First-principles data

| Formula | Symmetry | Functional | Result |
|---|---|---|---|
| Ba2PtSb3 | Fmmm | r²SCAN+rVV10 | mean Bader basin volume V_Bader of Ba 28.5 Å³; mean Bader basin volume V_Bader of Pt 31.8 Å³; mean Bader basin volume V_Bader of Sb 35.7 Å³ |
| Pu2Pt3Si5 | Ibam, orthorhombic | DFT (r2SCAN) | mean Bader basin volume V_Bader of Pu 19.7 Å³; mean Bader basin volume V_Bader of Pt 22.5 Å³; mean Bader basin volume V_Bader of Si 13.2 Å³ |